## Cmcm Pd3S(110) on F-43m GaN(110)
r2SCAN+rVV10 results
remark: this method failed a lab check: work of separation
work per unit area to separate the interface into two free surfaces: 2.03 J m-2

## chromium aluminum carbide (0001) (P6<sub>3</sub>/mmc)/CaMg<sub>2</sub>Sb<sub>2</sub> (0001) (P-3m1) interface
r2SCAN+rVV10 results
closest atomic contact across the interface: 2.62 Å
interfacial dipole energy: 1.89 eV